compound	symmetry	case	method	remark	result	lab value
rhombohedral Mg$_{2}$GeSiO$_{6}$	#146	neutral vacant germanium site, 40-atom cell, chemical potentials of the pure elements	optB88-vdW	doubtful: it includes the strain energy of another functional's geometry	defect formation enthalpy ΔH$_{f}$ 10.2 eV	-
monoclinic TiTa$_{2}$Nb$_{2}$N$_{5}$	#12	-	r²SCAN+SOC	doubtful: it includes the strain energy of another functional's geometry	enthalpy of formation -1.3 eV per atom	-
rhombohedral PbSiAs$_{2}$	#160	silicon-site aluminum, (0001) biaxial strain ε$_{∥}$ = -1.5% (ordered-cell indexing), 1 of 7 sublattice sites	PBE+D3(BJ)	doubtful: the moment doesn't fit the electron count, so bands are partly filled on this k-mesh	M$_{tot}$ per cell 0.548 μ_B; largest local spin magnetic moment μ$_{spin}$ 0.030 μ_B	-
orthorhombic ordered W$_{0.5}$Mo$_{0.5}$S$_{2}$	#51	2D form, thickness of 3 layers	SevenNet-0+D3(BJ) (machine-learned potential)	-	cleavage energy 0.5 J m-2	-
ScAlN2	P4/mmm	neutral Al vacancy, 64-atom cell	DFT-PBEsol	-	average outward relaxation of the first-neighbor shell around the defect 0.237 Å; greatest distance moved by any host atom 0.258 Å	-
rhombohedral Pd$_{3}$Ni$_{4}$	#166	palladium-site lithium (next to 3 Ni and 9 Pd), 16.7% Li doping	DFT (r2SCAN)	-	density of states within about 0.4 eV of the Fermi energy 0.937 states/eV per atom; near-E$_{F}$ spin polarization -56.04 %; M$_{tot}$ per cell 7.573 μ_B; largest local spin magnetic moment μ$_{spin}$ 1.030 μ_B	-
In6TeSSe4	Cm	2D slab, N = 2 layers	PBE+D3(BJ)	doubtful	ionization potential (IP) 5.2 eV	-
hexagonal La$_{3}$AgGeS$_{7}$	#173	-	HSE06@PBE	-	calculated largest spacing between adjacent energy levels near the Fermi level 3.385 eV; calculated HOMO-LUMO gap 3.385 eV	band gap = 2.5 eV (hexagonal)
PbSe	Cmcm	sheet, 2 layers	HSE06@PBE	-	ionization potential (IP) 4.8 eV	-
(110) zinc-blende Sn$_{0.5}$Ge$_{0.5}$ surface	-	4.3-Å-thick slab passivated with hydrogen	DFT-PBEsol	-	surface energy referenced to the bulk and molecular H$_{2}$ 0.381 J m-2	-
wurtzite InN	P63mc	(10-10) surface, 12.4 Å film	DFT-PBE	-	specific surface energy 1.2 J m-2	-
Ni	-	(111)-oriented film, ≈10 Å thick, Ni → Ag substitution at the outermost Ni sites	DFT (LDA)	-	density of states within about 0.2 eV of the Fermi energy 1.260 states/eV per atom; near-E$_{F}$ spin polarization -69.02 %; largest local spin magnetic moment μ$_{spin}$ 0.662 μ_B	-